First-principles data

1. tetragonal Ti3Si (I-4, #82): r2SCAN average volume per atom 16 Å³/atom
2. Ta(110) on Zr-ended CaZrO3(010) (orthorhombic perovskite structure): r2SCAN+rVV10 (remark: this method failed a lab check: a work of adhesion's change between two substrates) interfacial work of separation 2.21 J m⁻², work of adhesion (capped at twice the metal surface energy) 2.21 J m⁻², contact angle (CA) 103 deg
3. R-3m Ti5Al2C3(0001) on top of Pmc21 AlGaN2(010) [wurtzite (10-10)]: r2SCAN+rVV10 with HSE06 band edges (remark: this method failed a lab check: a barrier's change between two metals on one substrate) ΦBn 1.60 eV, ΦBp 2.79 eV
4. ErIr3B2 (P6/mmm), (20-21) surface: r2SCAN surface energy σ 2.1 J m⁻²
5. cubic In3ClF2 (P213, #198): r2SCAN+rVV10 magnetic moment 0.0 μB/atom
6. Cmce Ba5Sb4(001) deposited on P4/nmm BaHBr(001): r2SCAN+rVV10 with HSE06 band edges valence-band offset (Ba5Sb4 minus BaHBr) 3.47 eV, conduction-band offset (Ba5Sb4 minus BaHBr) 0.101 eV
7. trigonal ZnMnO2 (P3m1, #156): r2SCAN modulus of rigidity (G) 31 GPa, modulus of elasticity in tension 87 GPa
8. Immm V3B4(001) grown on P-6m2 NbN(10-10): r2SCAN+rVV10 interfacial work of separation 5.21 J m⁻², shortest interfacial contact distance 2.15 Å, ΔΦ (V3B4 relative to NbN) -1.39 eV